First-principles data

* Ti4O5 in I4/m, -2% biaxial strain in the (001) plane: HSE12s (remark: doubtful) density of states within about 0.2 eV of the Fermi energy 0.199 states/eV per atom
* Ni5InSn2 in R3m, rhombohedral, at p = 2 GPa: rev-vdW-DF2 density of states within about 0.2 eV of the Fermi energy 0.622 states/eV per atom
* Y2ZnIn in Amm2: r2SCAN density of states within about 0.2 eV of the Fermi energy 0.836 states/eV per atom, average Fermi velocity 3.219 10⁵ m/s, ΔE (vs. P4/mmm phase) 42.62 meV/atom
* Ba2AsVN4 in P4mm, on the lattice of Ba2SbVN4: r2SCAN density of states within about 0.2 eV of the Fermi energy 0.170 states/eV per atom
* Sr2FeCrSe6 in Fm-3m, at 8 GPa: PBEsol density of states within about 0.2 eV of the Fermi energy 0.864 states/eV per atom, spin polarisation near the Fermi level 11.52 %, largest atomic spin magnetic moment 2.548 μB
* Hf3ZrSi2Te2 in P3m1: rSCAN density of states within about 0.2 eV of the Fermi energy 0.249 states/eV per atom
* rock-salt CeN, biaxially strained by +0.5% in the (111) plane: PBEsol+D3(BJ)+SOC density of states within about 0.2 eV of the Fermi energy 1.632 states/eV per atom, average Fermi velocity 1.744 10⁵ m/s
* CoCuIn in I4mm, at 12 GPa: HISS density of states within about 0.2 eV of the Fermi energy 0.219 states/eV per atom, average Fermi velocity 9.828 10⁵ m/s